{"compound": "SnCu₂BeTe₄", "space_group": "I-4, No. 82", "system": "[100] axis strained uniaxially by -1.6%", "method": "PBEsol", "volume [Å³/atom]": 26.2}
{"compound": "Ruddlesden-Popper SnBa₂O₄", "system": "[100] axis strained uniaxially by +3%", "method": "DD-r²SCANH", "computed smallest valence-to-conduction band gap at the same k-point [eV]": 5.556}
{"compound": "Li2BaSiS4", "space_group": "I-42m", "method": "PET-MAD-S 1.6 (machine-learned potential)", "ΔHf [eV atom⁻¹]": -1.63}
{"compound": "SnZrVSe₆", "space_group": "R3, No. 146", "method": "PBEsol", "remark": "doubtful: it includes the strain energy of another functional's geometry", "ΔHf [eV atom⁻¹]": -0.68}
{"compound": "Al₃GaSb₃As", "space_group": "Pm, No. 6", "method": "PBE0", "computed band gap Eg [eV]": 1.52}
{"compound": "MgLiNaSe₂", "space_group": "P3m1, No. 156", "method": "DD-RSH-CAM", "computed smallest valence-to-conduction band gap at the same k-point [eV]": 3.783}
{"compound": "Ga₂S₂Se", "space_group": "Imm2, No. 44", "method": "HSE06", "computed band gap Eg [eV]": 1.70}
{"compound": "CdBa₃O₄", "space_group": "Cmmm, No. 65", "method": "HSE06", "computed band gap Eg [eV]": 3.00}